crystal, symmetry, method, result
C28H40NiO2P2, "P-1, No. 2", r²SCAN+rVV10, C24 3.1 GPa; C25 1.1 GPa; C26 0.2 GPa; C34 1.6 GPa; C35 1.6 GPa; C36 -0.9 GPa
SrCaNF, "R3m, No. 160", r2SCAN, C11 139 GPa; C12 41.1 GPa; C13 34.8 GPa; C33 101 GPa; C44 30.5 GPa; C14 -8.1 GPa
MnAl2, "C2/c, No. 15", r2SCAN, C44 44.5 GPa; C55 73.2 GPa; C66 78.2 GPa; C15 10.3 GPa; C25 -15.7 GPa; C35 -11.4 GPa
V6RuGe, "Pm-3, No. 200", r2SCAN, C11 371 GPa; C12 140 GPa; C44 82.5 GPa
CuCrTiSe4, "Imma, No. 74", r2SCAN, C11 126 GPa; C12 51.6 GPa; C13 57.6 GPa; C22 129 GPa; C23 65.5 GPa; C33 115 GPa
CaNbO2N, "Pmc2_1, No. 26", r2SCAN, C44 55.5 GPa; C55 100 GPa; C66 95.2 GPa
G-phase Nb6Fe16Si7, Fm-3m, r2SCAN, C11 284 GPa; C12 129 GPa; C44 94.8 GPa
Ba2Ti13O22, "P2_1, No. 4", r²SCAN+U, C44 86.7 GPa; C55 81.5 GPa; C66 85.4 GPa; C15 -2.1 GPa; C25 0.0 GPa; C35 -7.4 GPa
BaZnAlF7, "P2_1/c, No. 14", r2SCAN, C44 37.5 GPa; C55 36.2 GPa; C66 21.2 GPa; C15 13.7 GPa; C25 7.7 GPa; C35 4.3 GPa
Hf2Ta2Ru, "I4/mmm, No. 139", r2SCAN, C11 266 GPa; C12 112 GPa; C13 131 GPa; C33 256 GPa; C44 75.3 GPa; C66 69.3 GPa
FeRh2Se4, "Cm, No. 8", r2SCAN, C44 37.8 GPa; C55 35.3 GPa; C66 42.1 GPa; C15 -1.7 GPa; C25 12.2 GPa; C35 10.0 GPa
Ca3Ni6Sn5, "Immm, No. 71", r2SCAN, C44 40.0 GPa; C55 60.4 GPa; C66 33.9 GPa
C24H20BCs, "I-42m, No. 121", r²SCAN+rVV10, C11 13.2 GPa; C12 7.2 GPa; C13 4.8 GPa; C33 21.6 GPa; C44 2.3 GPa; C66 8.9 GPa
C12H8CdN2O3S2, "P-1, No. 2", r²SCAN+rVV10, C11 41.5 GPa; C12 12.0 GPa; C13 5.4 GPa; C22 39.0 GPa; C23 19.4 GPa; C33 40.3 GPa
Ba4CoTaO8, "Cmmm, No. 65", r²SCAN+U, C44 40.1 GPa; C55 52.2 GPa; C66 39.8 GPa
LaPSe4, "P2_1/m, No. 11", r²SCAN+rVV10, C44 5.0 GPa; C55 13.1 GPa; C66 4.8 GPa; C15 6.0 GPa; C25 -1.0 GPa; C35 1.0 GPa